Simulation summary

ZrS2 [R-3m, no. 166], two-dimensional crystal, 3 layers | DFT (LDA) | hole mass (harmonic mean over directions): 0.242 m_e
SnSr4O6 [R-3c, no. 167] | optPBE-vdW (remark: doubtful) | hole mass (harmonic mean over directions): 4.382 m_e
double perovskite NbAlCa2O6 | DFT (r2SCAN) (remark: doubtful) | hole mass (harmonic mean over directions): 3.619 m_e
GaInS2 [C2/m, no. 12] | r2SCAN+D3(BJ) | hole mass (harmonic mean over directions): 0.407 m_e | shear modulus (Hill average): 17.93 GPa | Young's modulus (Hill average): 45.65 GPa | energy of mixing from GaS and InS in the R-3m structure: 16.63 meV/atom
GaCs3As2 [C2/c, no. 15] | DFT (r2SCAN) (remark: doubtful) | hole mass (harmonic mean over directions): 2.183 m_e
As4Te3S3 [Cm, no. 8] | r2SCAN+D4 | hole mass (harmonic mean over directions): 0.682 m_e
Bi2CdK4 [R-3m, no. 166] | r2SCAN+SOC | hole mass (harmonic mean over directions): 1.458 m_e
Zn2Cu4SiGeS8 [C2, no. 5] | DFT-PBEsol | hole mass (harmonic mean over directions): 0.537 m_e | energy of mixing from Cu2ZnGeS4 and Cu2ZnSiS4 in the I-4 structure: 1.348 meV/atom
AlGaS3 [Cmc21, no. 36], two-dimensional crystal, 1 layer | r2SCAN+D3(BJ) | hole mass (harmonic mean over directions): 2.984 m_e
Bi2Sb2STe5 [P2/m, no. 10], two-dimensional crystal, 2 layers | rVV10 (remark: doubtful) | hole mass (harmonic mean over directions): 0.280 m_e
In2Mg4AsPN8 [Pm, no. 6] | DFT (r2SCAN) (remark: doubtful) | hole mass (harmonic mean over directions): 1.592 m_e
Cd8SeS3Te4 [Pm, no. 6] | MS1 | hole mass (harmonic mean over directions): 0.198 m_e
Mg3S2Te [Cm, no. 8] | HSEsol | hole mass (harmonic mean over directions): 0.609 m_e
PtMgO3 [R3c, no. 161] | BEEF-vdW | hole mass (harmonic mean over directions): 1.769 m_e
SrO4Cl2 [Ccce, no. 68] | r2SCAN+D3(BJ) (remark: doubtful) | hole mass (harmonic mean over directions): 2.497 m_e
CoTeBr [R3m] | r2SCAN+rVV10 (remark: doubtful) | hole mass (harmonic mean over directions): 1.740 m_e
Cs2Li2SiO4 [P-1] | DFT (r2SCAN) (remark: doubtful) | hole mass (harmonic mean over directions): 3.781 m_e
Cu2GeS3 [Cmc21, no. 36] | DFT-PBEsol (remark: doubtful) | hole mass (harmonic mean over directions): 0.458 m_e
NbTaFeS6 [P1, no. 1] | rVV10 (remark: doubtful) | hole mass (harmonic mean over directions): 2.528 m_e
CdCl2 [R-3m] | r2SCAN+D3(BJ) (remark: doubtful) | hole mass (harmonic mean over directions): 1.310 m_e
CrLiCs2Br6 [P-3m1, no. 164] | DFT-PBEsol (remark: doubtful) | hole mass (harmonic mean over directions): 3.308 m_e
Ba5Se2S2Te [Cm, no. 8] | DFT (r2SCAN) (remark: doubtful) | hole mass (harmonic mean over directions): 0.568 m_e
Sn3Pt2S10 [C2/m] | r2SCAN+rVV10 | hole mass (harmonic mean over directions): 1.449 m_e
Ca5MgS6 [C2/m] | hybrid DFT (HSE06) | hole mass (harmonic mean over directions): 0.498 m_e